Computed values

With optB88-vdW//rev-vdW-DF2, we obtain for the reaction SiH2OCH(CH2N(CH3)2)(CH3)* → SiHOCH(CH2N(CH3)2)(CH3)* + H* on Ni(111) (remark: the same calculation in rev-vdW-DF2 missed its lab check) an activation barrier from the adsorbed reactant of 0.05 eV. With LAK + defect scattering theory, we obtain for off-center O on Au's site in Au [Fm-3m] a residual resistivity in the dilute limit of 7.38 μΩ cm per at.%. Calculations on a Ga atom (bonded to 4 O and 1 H; to 4 O without the defect; 1.80 Å from the defect) at interstitial H (charge -1; as H on metal; nearest metals Zn at 1.6 Å, Ga at 1.8 Å, Zn at 2.8 Å, Zn at 2.9 Å and Ga at 2.9 Å) in a-InGaZnO (In:Ga:Zn = 1:3:2) with r²SCAN (remark: not checked against measurements; a learned potential made the glass; usually not the lowest form at this charge; without the cell's charged background, about 0.2 eV higher per unit of positive charge; with the core hole its sign may differ) yield an initial-state Ga 1s binding-energy shift (relative to its element's mean in the defect-free film) of -0.23 eV and an initial-state Ga 1s binding-energy shift (relative to the same atom without the defect) of -0.08 eV. Calculations on the reaction O-H* + SiH3(NSi2H6) → O-SiH3* + disilazane (first ligand exchange) on amorphous SiO2 with 4.1 OH per nm² (1.45 nm² cell) with ωB97M-V//r2SCAN+rVV10 (remark: r2SCAN+rVV10 missed its lab check on barriers; one patch of a glass that a learned potential made) yield an activation barrier (from the adsorbed state) of 0.66 eV, a transition-state energy (relative to the separated reactants) of -0.07 eV, a reverse barrier (from the adsorbed products) of 1.03 eV and an overall barrier (largest rise from any state to a later one, desorption included) of 0.66 eV. With r2SCAN+rVV10, we obtain for the etch step (*N)2(*NH)Hf(NH2) + HF(g) + H2O(g) → (*N)2(*NH)HfF + H2O(g) + NH3(g) (HF replacing NH2, with H2O as the proton's relay; Hf in place of the reacting Si atom; the site also has a dative bond to *NH) on (0001) surface of β-Si₃N₄ terminated by NH₂ (6.0 nm⁻²) and NH (6.0 nm⁻²) (computational cell spanning 1.50 nm² in the surface plane) (remark: the saddle covers only a later part of the step; the saddle may be that of another motion) a change in the cell's outward dipole (at the transition state, from the surface before the step) of -0.36 e Å. With CCSD(T)//ωB97X-D3(BJ), we obtain for the gas-phase dissociative electron attachment e⁻ + GaMe2(NCO) → GaMe(NCO) + CH3⁻ (remark: not checked against measurements) a thermochemical threshold energy at 0 K of 3.21 eV. Calculations on an O atom (neighbours Ga at 1.81 Å (which has 3 O), Zn at 1.89 Å (4 O), Zn at 1.97 Å (5 O); 2.59 Å from the defect) at an O vacancy (charge +1; the missing O was bonded to 1 In, 1 Ga and 1 Zn; nearest metals Ga at 1.9 Å, In at 2.1 Å, Zn at 2.7 Å, Zn at 2.8 Å and Zn at 3.4 Å) in amorphous InGaZnO4 of low density (5.53 g/cm³) with LAK on r2SCAN geometries (remark: a learned potential made the glass; it may ionize in a larger cell; this form is never the stable one in HSE06) yield a net s spin on the atom (in its PAW sphere) of 0.007 electrons and a net p spin on the atom (in its PAW sphere) of 0.056 electrons. Calculations on ZrO₂, polar orthorhombic Pca21 structure, O sublattice 6.25% vacant with no charge compensation (free of stress, Zr₃₂O₆₀ per cell, coherent 180° polarization switching through the tetragonal (t) phase) with r2SCAN+rVV10 yield a volume per cation site (at the transition state) of 33.81 Å³ and a computed band gap (at the transition state) of 1.30 eV. Calculations on the aqueous cleavage of the Si-O bond of SiH-O at a corner of the cage Si4O6, whose other corners bear H (a cluster model of hydrogen silsesquioxane) by HF2⁻ (3 extra explicit H2O, [etchant] = 1 M, associative pathway) with ωB97M-V/SMD//B3LYP-D4 (remark: this method missed its lab check; rough, as its top isn't a saddle) yield a Gibbs energy barrier at 25 °C (largest rise from the reactants or any minimum reached first) of 32.5 kJ/mol, a log10 of the Eyring rate per bond in s⁻¹ (25 °C, 1 mol/L of etchant) of 7.1 and a log10 of the second-order Eyring rate constant per bond in L mol⁻¹ s⁻¹ (25 °C, dilute limit) of 7.1. With RPBE, we obtain for Ag substituting for Si at the (112)[1-10] symmetric tilt grain boundary in C11b MoSi2 (one solute atom per 0.82 nm²) (remark: not checked against measurements; a lower, rearranged form isn't counted) a Rice-Wang change in the work of separation per solute atom (negative if embrittling) (solute at its most stable site on either fracture surface) of -1.08 eV. With r2SCAN with semicore states, we obtain for an O atom (bonded to 1 In and 3 Zn at 1.94 to 2.21 Å) in amorphous In-Ga-Zn oxide (In:Ga:Zn = 1:1:2) (defect-free, quenched sample 2) (remark: such values missed their lab check; a learned potential made the glass; the sign means little, as η is near 1) a quadrupole coupling C_Q of ¹⁷O of -2.63 MHz. With r²SCAN, we obtain for a surface vacancy in fcc Cu(210) (surface reconstruction not considered) (remark: this method missed its lab check on pure metals' adatoms; this ideal face wouldn't be stable in equilibrium) a migration barrier (along [001]) of 0.64 eV and a migration barrier (across [001]) of 0.73 eV.